| Formula | Symmetry | Functional | Result |
|---|---|---|---|
| spinel MnCr₂O₄ | - | r2SCAN+U | valence band effective density of states N_v at 300 K 1.2e+20 cm^-3; splitting between the top valence band and the next same-spin band 0.00 eV; absolute energy difference between the majority- and minority-spin VBMs 0.09 eV |
| ScRh2Ga | P4/mmm | r2SCAN | density of states at the Fermi energy 0.14 per eV per atom |
| Pt₂TaGa | #123 | r2SCAN | plasma frequency 5.89 eV; r.m.s. Fermi speed 5.27 ×10⁵ m/s; resistivity–mean free path product (ρλ) 8.52 ×10⁻¹⁶ Ω m²; smallest principal plasma frequency 5.86 eV; maximum Drude plasma frequency 5.90 eV; ρλ product along the best axis 8.16 ×10⁻¹⁶ Ω m² |
| Sc₂Ru₃Sn | #164 | r2SCAN | atomic volume 16.2 Å³/atom |
| Rb3Ca2NpS6 | C2/m | r2SCAN+rVV10 shifted to the HSE06 gap | RI (long-wavelength limit) 2.15; high-frequency dielectric constant 4.62; refractive index at 589 nm 2.36; long-wavelength birefringence 0.089; refractive-index anisotropy at 589 nm 0.249; direct absorption onset at α = 1 μm⁻¹ 2.07 eV |
| Y₂Ir₄CuSi₃ | #115 | r2SCAN | average Bader volume of Y 14.3 Å^3; average Bader volume of Ir 23.4 Å^3; average Bader volume of Cu 12.0 Å^3; average Bader volume of Si 10.5 Å^3 |
| Ca₂In₃Bi₃ | #47 | r2SCAN+rVV10 | plasma frequency 5.72 eV; r.m.s. Fermi speed 9.27 ×10⁵ m/s; resistivity–mean free path product (ρλ) 14.8 ×10⁻¹⁶ Ω m²; smallest principal plasma frequency 4.91 eV; maximum Drude plasma frequency 6.29 eV; ρλ product along the best axis 12.8 ×10⁻¹⁶ Ω m² |
| Sr₃In₃Ga₂ | #63 | r2SCAN | shear modulus G 27.8 GPa; modulus of elasticity 67.5 GPa; Poisson's ratio 0.21; mass per unit volume 5.38 g/cm^3; bulk modulus 39.3 GPa; universal anisotropy index A^U 0.19 |
| Sr3Ag4Sn4 | Immm | r2SCAN | Ag–Sn nearest-neighbor distance 2.73 Å; Sr–Ag nearest-neighbor distance 3.48 Å; Sr–Sn nearest-neighbor distance 3.48 Å |
| Ca₅Si₂As₆ | #55 | r2SCAN + SOC | valence-band spin splitting 0.00 meV; spin-splitting parameter α of the valence band 0.00 eV Å; spin splitting of the conduction band 0.00 meV; coefficient α of the linear-in-k spin splitting in the conduction band 0.00 eV Å |
| Hf₂Pd₂Zn₃ | #12 | r2SCAN | interband imaginary permittivity ε″ at 3 eV 9.8; interband imaginary permittivity ε″ at 5 eV 8.9 |
| LiBiSeS | R3m | r2SCAN | atomic volume 22.9 Å³/atom |